When ferropseudobrookite (FeTi2O5) is calculated with derived from the RPA on the spins' coupling (on r2SCAN+U's orbitals), the EFM − E_AFM for the lowest antiparallel configuration (RPA) is 14 meV per magnetic atom.

When trigonal BaCoO2 [P3121, No. 152] is calculated with derived from the RPA on the spins' coupling (on r2SCAN+U's orbitals), the EFM − E_AFM for the lowest antiparallel configuration (RPA) is 68 meV per magnetic atom.

We ran derived from the RPA on the spins' coupling (on r2SCAN+U's orbitals) on pyrochlore Lu2V2O7 [Fd-3m, No. 227] (remark: too small to rank the orders) and found that its EFM − E_AFM for the lowest antiparallel configuration (RPA) is -4 meV per magnetic atom.

When Cu2FeI4 [I-42m] is calculated with derived from the RPA on the spins' coupling (on r2SCAN+U's orbitals) (remark: too small to rank the orders), the EFM − E_AFM for the lowest antiparallel configuration (RPA) is 0.1 meV per magnetic atom.